First-principles data

[MACE-MPA-0 (machine-learned potential)] ordered Ba0.5Sr0.5SnO2 [Pmm2, orthorhombic]: highest phonon frequency at q = 0 for the cell used in the calculation = 633.4 cm-1, energy of mixing ΔE_mix (reference states: SrSnO2 and BaSnO2, both in space group Pmmn) = 17.45 meV atom⁻¹